Computed values

Crystal	Symmetry	Functional	Remark	Formation enthalpy [eV atom⁻¹]
Zr3TiB2	Cm	SevenNet-l3i5 (machine-learned potential)	-	-0.4
MoWVReS8	Cm	DFT (LDA)	doubtful: it includes the strain energy of another functional's geometry	-1.0